Formula, Symmetry, System, Method, Remark, Result
amorphous SiO2 with 4.1 OH per nm², -, "aniline adsorbed, 1.45 nm² cell, gas at 10 Pa", transition-state theory on r2SCAN+rVV10, not checked against measurements; one patch of a glass that a learned potential made; the slab has a lower form, "log10 θ_eq of the intact molecule at 250 °C, neglecting reactions -3.1"
bare W(100), -, "one impact of a neutral 8 eV He atom, incident along the normal, on a line that passes 1.18 Å from W at the top and 1.79 Å from W at the top, slab at 0 K, depths below the host's highest atom, negative above it", r2SCAN molecular dynamics, "one trajectory, not a mean", depth of the impinging particle after 0.7 fs of simulation time -3.27 Å; depth of the impinging particle after 4 fs of simulation time -2.62 Å; depth of the impinging particle after 7.4 fs of simulation time -1.97 Å; depth of the impinging particle after 10.8 fs of simulation time -1.33 Å; depth of the impinging particle after 14.9 fs of simulation time -0.70 Å; depth of the impinging particle after 20.1 fs of simulation time -0.35 Å
dissociation of adsorbed CH2C(CH)O into adsorbed CHC(CH)O and H on Ru(10-15), -, -, optB88-vdW//rev-vdW-DF2, not checked against measurements, energy of reaction with all species adsorbed separately -0.01 eV
elementary step CHCHCHCHC* → CHCHCHC* + CH* on TiN(100) with mixed N/Ti termination, -, -, rev-vdW-DF2, this method missed its lab check, energy barrier for the surface reaction from the adsorbed initial state 1.10 eV
gaseous SiCl2, -, name: silicon dichloride, binary-encounter-Bethe (BEB) theory on Hartree-Fock orbitals with an ωB97M-V threshold, not checked against measurements, total electron-impact ionization cross section at 100 eV 8.81 Å²; total electron-impact ionization cross section at 200 eV 6.68 Å²; total electron-impact ionization cross section at 500 eV 3.77 Å²; total electron-impact ionization cross section at 1000 eV 2.25 Å²
amorphous Si3N4 with 4.3 NH2 and 4.3 NH per nm², -, "reaction N-H* + PH3 → N-PH2* + H2, 1.16 nm² cell", HSE06-D3(BJ)//r2SCAN+rVV10, r2SCAN+rVV10 missed its lab check on barriers; its edge-sharing tetrahedra may be unusually reactive; one patch of a glass that a learned potential made; the slab has a lower form, "activation energy from the adsorbed state 2.38 eV; transition-state level, with the zero of energy at the separated reactants 1.95 eV"
H-passivated Si(001)-(2×1) with nonrebonded SB step edges, -, "reaction Si2H6(g) + H* → SiH3* + SiH4(g) (exchange with a surface group; the molecule's Si atom gives one of its own H atoms to the leaving group, and takes the surface's) at a surface Si atom at a step's edge, cell cross-section 4.73 nm² parallel to the surface", r2SCAN+rVV10, -, "ZPE(TS) − ZPE(adsorbed state) -0.03 eV; zero-point vibrational energy (ZPVE) correction to the TS energy, relative to the separated reactants -0.01 eV; change in zero-point energy on adsorption, before reaction 0.02 eV; zero-point vibrational contribution to the energy of reaction, from isolated reactants to isolated products 0.00 eV"
non-crystalline In–Ga–Zn oxide with [In]:[Ga]:[Zn] = 3:1:2, -, "O atom (bonded to 2 In and 2 Zn; 3.06 Å from the defect) at an O vacancy holding one H (charge +1; as H on metal; the missing O was bonded to 3 In and 1 Ga; nearest metals In at 2.0 Å, In at 2.2 Å, In at 2.3 Å, Ga at 2.8 Å and Zn at 3.2 Å)", LAK on r2SCAN geometries, such values missed their lab check; a learned potential made the glass, ¹⁷O NMR quadrupolar coupling parameter C_Q 1.49 MHz
the gas-phase reaction Al(NHMe)3 → AlH(NHMe)2 + HN=CH2, -, -, transition-state theory on ωB97M(2)//PBE0-D3(BJ), not checked against measurements, log10 k_uni (s⁻¹) in the high-pressure limit at 200 °C -8.6; log10 k_uni (s⁻¹) in the high-pressure limit at 300 °C -4.8; log10 k_uni (s⁻¹) in the high-pressure limit at 400 °C -2.2
tetragonal Nb5Ge3, -, DFT-r2SCAN optimised crystal structure, r2SCAN with spin–orbit coupling + Boltzmann transport with a constant mean free path, the same calculation in r2SCAN missed its lab check, apparent carrier concentration from the magnitude of the mean Hall coefficient at 295 K 1.75 ×10²² cm⁻³; μ_H/λ at 295 K (mean free path λ in nm) 1.49 cm² V⁻¹ s⁻¹
"a-InGaZnO4 (low density, 4.75 g/cc)", -, "O atom (bonded to 2 Ga and 1 Zn; 3.11 Å from the defect) at interstitial H (charge +1; as a hydroxyl; nearest metals Ga at 2.4 Å, In at 2.6 Å, Zn at 2.8 Å, Ga at 3.2 Å and Zn at 3.3 Å)", r2SCAN meta-GGA, such values missed their lab check; a learned potential made the glass, ¹⁷O NMR quadrupolar coupling parameter C_Q 4.04 MHz; quadrupolar asymmetry 0.68
gas-phase reaction [Al(SMe)3]2 → 2 Al(SMe)3, -, -, a collision-limit estimate on ωB97M-V//PBE0-D3(BJ), not checked against measurements, upper bound on log10(k∞/s⁻¹) at 200 °C 1.3; upper bound on log10(k∞/s⁻¹) at 300 °C 4.4; upper bound on log10(k∞/s⁻¹) at 400 °C 6.6
bare Mo(110), -, "tetrakis(dimethylamido)hafnium adsorbed on a full inhibitor layer of ethanol (bound by EtOH → C2H5O* + ½ H2; 5.9 per nm²), 1.54 nm² cell", transition-state theory on r2SCAN+rVV10, not checked against measurements; with estimated vibrations, log10 of the first-order rate constant for molecular desorption in s⁻¹ at 150 °C 12.9
4H-SiC, -, "interstitial H, at the lowest point of the migration energy curve", r2SCAN meta-GGA, a rival form or path lies close; not checked against measurements, "relaxation volume for q = -1, E_F at the VBM 2.6 Å^3; relaxation volume at charge -1, Fermi level at the bottom of the conduction band 2.2 Å^3"
"single Ir adatom on hydroxylated monoclinic HfO2(-111), with 2.3 terminal OH and 2.3 bridging OH per nm²", -, any adsorbate–surface reaction included, HSE06+D3(BJ)//r2SCAN+rVV10, "the same calculation in r2SCAN+rVV10 missed its lab check; it reacts with the surface, and a lower structure may well be missing", "adatom adsorption energy vs. free atom, sign chosen so that positive means bound 3.32 eV"
amorphous indium-gallium oxide (1:2 In:Ga), -, "In atom (neighbours O at 2.07, 2.09, 2.11, 2.18 and 2.44 Å; nearest metal Ga at 3.12 Å; 2.35 Å from the defect) at an O vacancy (charge +1; the missing O was bonded to 2 In and 1 Ga; nearest metals Ga at 1.7 Å, In at 2.0 Å, In at 2.3 Å, Ga at 3.4 Å and Ga at 3.4 Å)", r2SCAN meta-GGA, a learned potential made the glass; this form is never the stable one in HSE06, s contribution to the local spin moment in the PAW sphere 0.003 electrons; p-electron spin moment of the atom within its PAW sphere 0.001 electrons; on-site d spin population (PAW sphere) 0.002 electrons
gas-phase oxidative addition IrCp + SiH4 → IrH(SiH3)Cp, -, -, ωB97X-D3(BJ), -, reaction entropy change ΔS at 298 K and a pressure of 1 bar -155.5 J/(mol K); ZPE contribution to the enthalpy of reaction 9.6 kJ mol⁻¹
a free-standing (100) film of 8 cation layers cut from tetragonal (P42/nmc) ZrO2, -, "indexed on a 3.6 × 3.6 × 5.2 Å cell, at +1.5% biaxial strain, bare", HSE06 on r2SCAN+rVV10 geometries, this method missed its lab check; it may have no barrier to the lower form; only metastable; the k-mesh can miss a band edge, ionisation energy from the bulk band edge (mean of both faces) 7.66 eV
fragmentation pathway [Si2HCl5]⁺ → Si(SiCl3)Cl2 + [H]⁺ (gas phase), -, parent molecule: pentachlorodisilane, ωB97M-V//ωB97X-D3(BJ), not checked against measurements, 0 K dissociation energy 7.50 eV
N replacing O in the TaN(001) / a-SiO2 / TaN(001) stack with 4.0 O atoms per nm² in excess, -, "2.3 angstrom from the electrode's outer atomic plane at interface no. 1, bonding partners 1 Si and 1 Ta, 8.0×10¹³ per square centimetre", LAK, one site in one model, Bader electrons gained by the electrode from the defect -0.24; Q_Bader(N) -1.73 e
reaction NbCp(CO)4(g) + 16/3 SiH2Cl2(g) → NbSi2(s) + 10/3 SiHCl3(g) + 5/3 CH3CCH(g) + 4 CO(g) + 5/2 H2(g) + 2/3 HCl(g), -, -, r2SCAN+rVV10//rev-vdW-DF2, "this method missed its lab check, putting depositions too far uphill", ΔE_elec of reaction 4.76 eV; Gibbs free energy of reaction at 200 °C and 1 bar partial pressure of each gas 0.74 eV; Gibbs free energy of reaction at 300 °C and 1 bar partial pressure of each gas -0.03 eV; Gibbs free energy of reaction at 400 °C and 1 bar partial pressure of each gas -0.80 eV
"hydroxyl-terminated α-Al2O3(0001), 15.3 bridging OH per nm²", -, "reaction OH* + aniline → NHPh* + H2O (surface group's replacement), cell cross-section 1.37 nm² parallel to the surface", ωB97M-V//r2SCAN+rVV10, not checked against measurements, "binding energy before reaction (negative if bound) -0.73 eV; best-site reaction energy including product desorption, from separated reactants to separated products (best of the sites found) 0.67 eV"
fourth transition state in the aqueous cleavage of the Si-O bond of Si(NHSiH3)(OSiH3)(OH)-OSiH3 (a cluster model of silicon oxynitride) by water, -, "3 further explicit waters, in pure water, associative path; at this point: Si-O breaks", ωB97M-V/SMD//B3LYP-D4, -, Wiberg bond order between the central Si and the leaving O 0.20; net atomic charge of the silicon centre from intrinsic atomic orbitals 1.85 e; IAO atomic charge on the departing O atom -0.87 e
wurtzite-phase GaN, -, "(0001)-oriented film, 0% biaxial strain", DFT (PBEsol), the same calculation in HSE06 missed its lab check, theoretical E_g 1.9 eV
gas-phase reaction PbH4 → PbH2 + H2, -, -, PBE0-D3(BJ), -, size of the imaginary frequency along the reaction coordinate at the transition state 1194 cm⁻¹; shortest Pb-H distance in the transition state (breaking bond) 1.758 Å; longest Pb-H distance in the transition state (breaking bond) 1.954 Å; TS H-H distance (new bond) 1.527 Å
non-crystalline In–Ga–Zn oxide with [In]:[Ga]:[Zn] = 4:2:3, -, "O atom (bonded to 4 In; 2.74 Å from the defect) at an O vacancy holding one H (charge +1; as H on metal; the missing O was bonded to 3 In and 1 Zn; nearest metals In at 1.9 Å, Zn at 2.0 Å, In at 2.5 Å, In at 3.1 Å and Zn at 3.5 Å)", HSE06 on r2SCAN geometries, such values missed their lab check; a learned potential made the glass, ¹⁷O NMR quadrupolar coupling parameter C_Q -2.52 MHz
Ga2Pd2La, P4/nmm, DFT-r2SCAN optimised crystal structure, DFT (PBEsol), "a lower, magnetic state may exist", Sharvin conductance per unit area through the (001) plane 0.298 ×10¹⁵ S/m²; Sharvin conductance per unit area through the (100) plane 0.696 ×10¹⁵ S/m²; Sharvin conductance per unit area through the (110) plane 0.667 ×10¹⁵ S/m²; Sharvin conductance per unit area through the (101) plane 0.656 ×10¹⁵ S/m²; Sharvin conductance per unit area through the (111) plane 0.645 ×10¹⁵ S/m²
bare cobalt(0001), -, "tetrakis(dimethylamido)hafnium adsorbed on a full inhibitor layer of ethanol (bound by EtOH → C2H5O* + ½ H2; 5.4 per nm²), cell footprint 1.47 nm²", optB88-vdW//r2SCAN+rVV10, not checked against measurements, energy change on adsorption of the intact molecule (negative if bound) -0.86 eV
the gas-phase dissociative electron attachment e⁻ + PH2(OSiMe3) → PH2 + OSiMe3⁻, -, -, ωB97M-V//ωB97X-D3(BJ), not checked against measurements, 0 K thermochemical threshold energy 1.10 eV
B3 AlP, -, "substitutional Be on the Al site, in the q = -1 charge state", PBEsol (partly with r2SCAN force constants) + T-matrix, not checked against measurements; the defect's scattering is probably a little low; a weak resonance can come from the cell's size, phonon-scattering resonance frequency f_res 5.9 THz
amorphous indium zinc oxide (1:2 In:Zn) with one O replaced by N, -, "substituting for O that had Zn neighbors at 1.92, 1.99 and 2.06 Å and one In at 2.28 Å, Fermi energy at the conduction band edge, with respect to ½N2 and ½O2", DD-PBE0, "a learned potential made the glass; not checked against measurements, and a related check on crystals missed; a single hole may be bound too weakly; one site in one model", charged-state formation energy (q = 0) 4.34 eV
amorphous Ga2O3, -, "Ga atom (bonded to 5 O at 1.88 to 1.98 Å), defect-free, quenched sample 1", LAK on r2SCAN geometries, "such values missed their lab check; a learned potential made the glass; the sign means little, as η is near 1", ⁷¹Ga quadrupolar coupling constant C_Q -18.2 MHz